{"formula": "Fe3O4", "sg": "I41/amd", "case": "element: Fe", "xc": "PBEsol+U+V", "average U value from linear response theory [eV]": 6.37, "average metal–ligand intersite Hubbard V from linear response [eV]": 0.96, "d character of the VBM (PBEsol+U+V) [%]": 30}
{"formula": "CoCs2O3", "sg": "C2/m", "case": "element: Co", "xc": "PBEsol+U+V", "average U value from linear response theory [eV]": 6.62, "average metal–ligand intersite Hubbard V from linear response [eV]": 1.46, "d character of the VBM (PBEsol+U+V) [%]": 10}